Calculated properties

[r²SCAN ΔSCF] wurtzite AlN (P63mc), C on N's site next to Ti on Al's site, charge 0, atom: Ti with 1 C at 1.90 Å and 3 N at 1.96 Å, part of the defect (remark: such values missed their lab check, which had only other elements): Ti 2p XPS chemical shift vs. Ti on the Al site (q = +1) = -1.53 eV, initial-state Ti 2p binding-energy shift with respect to the Ti_Al defect with charge +1 = -1.47 eV, final-state relaxation contribution to the Ti 2p BE shift (reference: Ti on the Al sublattice at charge +1) = -0.06 eV
[r²SCAN molecular dynamics] Br-Si(100)(2×1) with one Si-Br bond on each dimer atom, one impact of a neutral 50 eV Ar atom, incident 75° off normal, on a line 1.18 Å from Br 2.1 Å above the top and 0.66 Å from Br 2.1 Å above the top, slab at 0 K, depth measured down from the highest host atom, negative above it (remark: one trajectory, not a mean): projectile–nearest-atom separation at 0.8 fs = 3.92 Å, projectile–nearest-atom separation at 5 fs = 3.77 Å, projectile–nearest-atom separation at 9.2 fs = 3.72 Å, projectile–nearest-atom separation at 13.4 fs = 3.79 Å, projectile–nearest-atom separation at 17.6 fs = 3.80 Å, projectile–nearest-atom separation at 21.7 fs = 3.45 Å
[PBE0-D3(BJ) on r²SCAN+rVV10 geometries] vitreous GeSe, reaction Ge-Se + HF → Ge-F + H-Se of one molecule with one Ge-Se bond, cleavage of one 2.37 Å bond selected for a low-lying TS, attacked Ge coordinated to 2 Se and 2 Ge, departing Se to 2 Ge, bond angle 113° at that Se (remark: the same calculation in r2SCAN+rVV10 missed its lab check on reaction energies; a learned potential made the glass; the attacked bond doesn't fully break): ΔEr with respect to the isolated gas molecule and the empty glass host (exothermic if < 0) = 0.32 eV
[HSE06 hybrid DFT] low quartz (silica), complex formed by a missing O atom and a C-for-O substitution, overall spin moment 1 μB when the defect charge is -1, 0 μB when it is -2 (remark: such barriers missed their lab check, and real ones can be far lower): classical activation energy for electron capture at charge -1, from the CC diagram = 0.00 eV, Eb (Marcus), electron capture, q = -1 = 0.00 eV
[ωB97X-D3(BJ)] transition state of the gas-phase reaction Hf(MeCp)2(CH3)2 + Si(NH2)4 → Hf(MeCp)(CH3)2(NH2) + Si(NH2)3(cyclo[C(CH3)CHCHCHCH]), singlet path; second reactant: a molecular model of an amino group; surface modeled: silicon nitride (remark: another of the model's groups binds in the highest saddle, which may lie too low): bond-breaking Hf···C distance = 3.90 Å, Mayer bond order of the scissile hafnium–carbon bond = 0.00, bond-breaking Si···N distance = 1.80 Å, Mayer bond order of the scissile silicon–nitrogen bond = 0.94, incipient Hf–N bond distance = 2.35 Å, MBO of the forming Hf–N bond = 0.54
[r²SCAN+rVV10] 2H-MoTe2 (P63/mmc), Sr on Mo's site (remark: this charge state isn't settled): Sr–Te nearest-neighbour bond length for charge 0 = 2.99 Å, Sr off-site displacement, q = 0 = 0.08 Å, Sr–Te nearest-neighbour bond length for charge -1 = 3.01 Å, Sr off-site displacement, q = -1 = 0.05 Å
[transition-state theory on HSE06-D3(BJ)//r²SCAN+rVV10 with a CCSD(T) cluster correction] H-covered 4H-SiC(000-1), reaction NH2(g) + H* → NH3(g) (abstraction by a radical) at a surface C atom, 0.98 nm² cell (remark: r2SCAN+rVV10 missed its lab check on barriers): log10 of the barrier-crossing rate in s⁻¹ per vacant site from the gas phase at 1100 °C and 1 Torr = 3.8, log10 of the barrier-crossing rate in s⁻¹ per vacant site from the gas phase at 1350 °C and 1 Torr = 4.0, log10 of the barrier-crossing rate in s⁻¹ per vacant site from the gas phase at 1600 °C and 1 Torr = 4.2
[r²SCAN+rVV10] polar orthorhombic ZrO2 (space group Pca2_1) with 6.25% of the cations replaced by Zn and 6.25% by Mo, zero stress, one Zr28Zn2Mo2O64 special quasirandom structure (SQS) (remark: not checked against measurements): mean optical dielectric constant = 5.27
[TASK] interstitial C near the interface of SiO2 on 4H-SiC(1-100), 5.1 Å into the amorphous SiO2 from interface 2, bonded to 1 O + 1 Si at charge +2, bonded to 1 O + 2 Si at charge -2 (remark: one site in one model; includes a wider rearrangement of the stack; the defect moves or rebonds away from this site; not converged with the cell's size; the same calculation in HSE06 missed its lab check): +2/0 trap level above the valence band edge of 4H-SiC = 0.93 eV
[optB86b-vdW on r²SCAN geometries] hexagonal vanadium aluminum carbide (V2AlC) (P6_3/mmc, #194), Ir diffusion by exchange with a vacancy, substituting for Al, as a complex with a vacant Al site (remark: not checked against measurements): Eb(solute–vacancy), with Eb > 0 for attraction = 0.00 eV
[harmonic transition-state theory on RPBE//rev-vdW-DF2] RuCl2(CO)3* + Al* → RuCl(CO)3* + AlCl* on Ru(0001) (remark: a ligand is bound by another atom than usual): lg(k_rev/s⁻¹) at 300 °C, site-normalised, unit coverages = 0.4
[r²SCAN+rVV10] bare monoclinic HfO2(001), Si atom (in Cl3Si; bonded to 3 Cl, and to O of the surface) of reacted SiCl4 (split into Cl3Si (on Hf and O) and Cl (on Hf)), coverage 0.95 per nm² (remark: the surface is metastable, as it has a lower form; includes a rearrangement of the slab; other products may be lower): minimum Si–Cl bond length = 2.01 Å, distance from Si to its farthest bonded Cl neighbor = 2.08 Å, length of the Si-O bond to the substrate = 1.60 Å, height h above the top non-H atom of the adsorbate-free slab = 1.7 Å
[r²SCAN-D4/SMD//B3LYP-D4] the aqueous cleavage of the Si-O bond of SiF3-OSn(OH)3 (a cluster model of a silicate of Sn) by HF2⁻, 3 further explicit waters, etchant at 1 mol/L, associative path (remark: this method missed its lab check; includes the metal's uptake of water; the metal may hold too few waters; forms with a further bridge, which can be much lower, were left out): G_rel of the 3rd intermediate (adduct, T = 25 °C, zero at isolated reactants) = -81.8 kJ mol⁻¹, ΔG of adduct intermediate IM4 with respect to the separate reactants at 25 °C = -80.7 kJ mol⁻¹, Gibbs free energy of the fifth transition state (Si–O bond cleavage) relative to the separated reactants at 25 °C = -54.6 kJ mol⁻¹, ΔG of the product complex vs. separated reactants (25 °C) = -99.3 kJ mol⁻¹
[HSE06 hybrid DFT] As_Ga in the vicinity of the Al2O3/GaAs(001) (As-terminated) interface, 8.1 Å into GaAs from interface 2, lower As-terminated (001) GaAs against Al2O3, site bonded to 4 As (remark: one site in one model; this method missed its lab check): U_eff = E(q+1) + E(q−1) − 2E(q) at q = +1 = 0.34 eV
[r²SCAN+rVV10] bare GaN(10-10), etch step CF3I(g) → CF3 (on 1 Ga) + I (on 1 Ga), where the CF3 is held only through its F, with no bond from its C to the surface (CF3I breaking its C-I bond), 0.99 nm² cell (remark: not checked against measurements; a far lower form of the product probably exists): product energy relative to the separated reactants = 0.11 eV
[DD-PBE0] Cl on O's site in amorphous InGaZnO4 (cooled at 270 K/ps), at an O site originally bonded to Ga at 1.82 Å, In at 2.14 Å, In at 2.32 Å (remark: a learned potential made the glass; not checked against measurements; one site in one model; one of its charges may have a lower form; includes a lasting rearrangement of the glass): charge-state transition level (+/-) under the CBM = -0.13 eV